Computed values

Crystal & Symmetry & Method & Result \\
\hline
Y$_2$RhZn$_3$ & Cm & DFT (r2SCAN) & mean Bader basin volume (Y) 16.0 Å³; mean Bader basin volume (Rh) 25.3 Å³; mean Bader basin volume (Zn) 19.2 Å³ \\
MgZrPt2 & Fm-3m & DFT (r2SCAN) & mean Bader basin volume (Mg) 5.4 Å³; mean Bader basin volume (Zr) 12.6 Å³; mean Bader basin volume (Pt) 25.6 Å³ \\
HfTiPdAu & P4mm & DFT (r2SCAN) & mean Bader basin volume (Hf) 16.6 Å³; mean Bader basin volume (Ti) 12.3 Å³; mean Bader basin volume (Pd) 19.2 Å³; mean Bader basin volume (Au) 21.7 Å³ \\
Ba$_2$Zn$_4$GaSn$_3$ & P-4m2 & DFT (r2SCAN) & mean Bader basin volume (Ba) 27.2 Å³; mean Bader basin volume (Zn) 19.4 Å³; mean Bader basin volume (Ga) 23.9 Å³; mean Bader basin volume (Sn) 30.2 Å³ \\
Mg$_5$GeBr$_{12}$ & C2/m & r2SCAN+rVV10 & mean Bader basin volume (Mg) 5.9 Å³; mean Bader basin volume (Ge) 17.1 Å³; mean Bader basin volume (Br) 36.5 Å³ \\
fresnoite-type (NH$_4$)$_2$V$_3$O$_8$ & - & r2SCAN+U+rVV10 & mean Bader basin volume (N) 15.0 Å³; mean Bader basin volume (H) 2.6 Å³; mean Bader basin volume (V) 7.9 Å³; mean Bader basin volume (O) 17.4 Å³ \\
LaVGe & P4/nmm & DFT (r2SCAN) & mean Bader basin volume (La) 26.4 Å³; mean Bader basin volume (V) 14.2 Å³; mean Bader basin volume (Ge) 27.1 Å³ \\
Ni(VO)$_2$(PO$_4$)$_2$ & P2$_1$/c & r2SCAN+U & mean Bader basin volume (Ni) 8.9 Å³; mean Bader basin volume (V) 7.2 Å³; mean Bader basin volume (P) 2.7 Å³; mean Bader basin volume (O) 14.1 Å³ \\
HfNbSn & P4/nmm & DFT (r2SCAN) & mean Bader basin volume (Hf) 17.4 Å³; mean Bader basin volume (Nb) 17.9 Å³; mean Bader basin volume (Sn) 27.2 Å³ \\
SrGeSe2 & C2/c & r2SCAN+rVV10 & mean Bader basin volume (Sr) 19.5 Å³; mean Bader basin volume (Ge) 22.0 Å³; mean Bader basin volume (Se) 35.7 Å³ \\
CsRb$_2$HgH$_5$ & I4/mcm & DFT (r2SCAN) & mean Bader basin volume (Cs) 39.6 Å³; mean Bader basin volume (Rb) 29.8 Å³; mean Bader basin volume (Hg) 30.2 Å³; mean Bader basin volume (H) 14.4 Å³ \\
Rb$_2$Cd$_2$Se$_2$S & C2/m & r2SCAN+rVV10 & mean Bader basin volume (Rb) 29.3 Å³; mean Bader basin volume (Cd) 21.4 Å³; mean Bader basin volume (Se) 40.1 Å³; mean Bader basin volume (S) 33.1 Å³ \\
Ba4SbP2 & I-42d & r2SCAN+rVV10 & mean Bader basin volume (Ba) 29.0 Å³; mean Bader basin volume (Sb) 49.9 Å³; mean Bader basin volume (P) 41.1 Å³ \\
AuICl4 & C2/c & r2SCAN+rVV10 & mean Bader basin volume (Au) 18.8 Å³; mean Bader basin volume (I) 42.8 Å³; mean Bader basin volume (Cl) 28.8 Å³ \\
BaIr$_2$GeAs & I4mm & DFT (r2SCAN) & mean Bader basin volume (Ba) 26.5 Å³; mean Bader basin volume (Ir) 20.9 Å³; mean Bader basin volume (Ge) 19.9 Å³; mean Bader basin volume (As) 20.4 Å³ \\
Fr3Ru2O8 & R-3m & DFT (r2SCAN) & mean Bader basin volume (Fr) 38.5 Å³; mean Bader basin volume (Ru) 12.6 Å³; mean Bader basin volume (O) 18.6 Å³ \\
CuAuS4 & P2/c & DFT (r2SCAN) & mean Bader basin volume (Cu) 13.1 Å³; mean Bader basin volume (Au) 20.6 Å³; mean Bader basin volume (S) 20.1 Å³ \\
Li$_5$AsS$_4$Br$_2$ & Amm2 & DFT (r2SCAN) & mean Bader basin volume (Li) 3.9 Å³; mean Bader basin volume (As) 14.3 Å³; mean Bader basin volume (S) 33.7 Å³; mean Bader basin volume (Br) 38.6 Å³ \\
SrFeB & P4/nmm & r2SCAN+rVV10 & mean Bader basin volume (Sr) 27.6 Å³; mean Bader basin volume (Fe) 12.4 Å³; mean Bader basin volume (B) 15.4 Å³ \\
Ba$_2$YO$_3$F & P4/nmm & DFT (r2SCAN) & mean Bader basin volume (Ba) 25.8 Å³; mean Bader basin volume (Y) 12.0 Å³; mean Bader basin volume (O) 16.3 Å³; mean Bader basin volume (F) 17.7 Å³ \\
Sr$_3$YCo$_2$O$_8$ & Pm & r2SCAN+U & mean Bader basin volume (Sr) 15.5 Å³; mean Bader basin volume (Y) 13.1 Å³; mean Bader basin volume (Co) 7.0 Å³; mean Bader basin volume (O) 12.7 Å³ \\
Nd(HCO$_2$)$_3$ & R3m & DFT (r2SCAN) & mean Bader basin volume (Nd) 16.2 Å³; mean Bader basin volume (H) 4.6 Å³; mean Bader basin volume (C) 5.9 Å³; mean Bader basin volume (O) 14.1 Å³ \\
Au2AgGe & P4/mmm & DFT (r2SCAN) & mean Bader basin volume (Au) 19.8 Å³; mean Bader basin volume (Ag) 15.9 Å³; mean Bader basin volume (Ge) 15.5 Å³ \\
CaPdAl$_{11}$ & C2/m & DFT (r2SCAN) & mean Bader basin volume (Ca) 14.1 Å³; mean Bader basin volume (Pd) 28.0 Å³; mean Bader basin volume (Al) 16.5 Å³ \\